{"compound": "Sr2Ti3O8", "space_group": "C2/m", "system": "Cr on Ti's site, site 4h at 0 0.27 0.5, in the growth that favours it most", "method": "r²SCAN with HSE06 band edges", "formation energy with Fermi level at valence band top (charge +2) [eV]": -3.01, "formation energy with Fermi level at valence band top (charge +1) [eV]": -1.50, "formation energy with Fermi level at valence band top (charge 0) [eV]": 0.49, "formation energy with Fermi level at valence band top (charge -1) [eV]": 2.82}
{"compound": "SrThBr6", "space_group": "#51", "system": "Br-site Se, 4i site at (0.07, 0, 0.86), under the growth conditions most favorable for the defect", "method": "r²SCAN+rVV10 with HSE06 band edges", "formation energy with Fermi level at valence band top (charge +3) [eV]": -0.23, "formation energy with Fermi level at valence band top (charge +2) [eV]": -0.24, "formation energy with Fermi level at valence band top (charge +1) [eV]": -0.21, "formation energy with Fermi level at valence band top (charge 0) [eV]": 0.97, "formation energy with Fermi level at valence band top (charge -1) [eV]": 2.50}